Task: estimate the B3LYP-D4/C-PCM with no outer waters result for [Ni(C7H3NO4)(H2O)3](aq) (octahedral, triplet, ligand bound by 2 carboxyl O and 1 ring N; ligand, in any protonation state: dipicolinate).
Answer: Ni–N_ring bond distance 1.974 Å, distance from the Ni center to the coordinated carboxyl oxygen 2.118 Å, minimum Ni–O(H2O) bond distance 2.084 Å and longest Ni–water bond distance 2.124 Å